Simulation summary

compound, space group, system, functional, formation energy [eV/atom], experiment
CuBS₂, "I4̄2d, tetragonal", -, r²SCAN, -0.45, -
Ba₂Nb₅O₉, "P4/mmm, tetragonal", -, r²SCAN, -2.82, -
Cd0.938Rh0.062Se, P63mc, random alloy, r²SCAN+rVV10, -0.65, -
Sn₃Se₄, "R3̄m, rhombohedral", -, r²SCAN+rVV10, -0.42, -
HgCdTe2, Cm, -, r²SCAN+rVV10, -0.33, -
Cu₂SiSe₀.₃₁₂S₂.₆₈₈, "Cc, monoclinic", random alloy, r²SCAN, -0.53, -
TiSe, "Pnma, orthorhombic", -, r²SCAN, -1.27, "TiSe (phase not stated): formation enthalpy -222 kJ/mol, or -1.15 eV/atom (298.15 K, provisional value, uncertainty 42 kJ/mol, phase homogeneity range uncertain, calorimetry)"
CuB₀.₂₅Fe₀.₇₅S₂, "I4̄2d, tetragonal", random alloy, r²SCAN, -0.50, -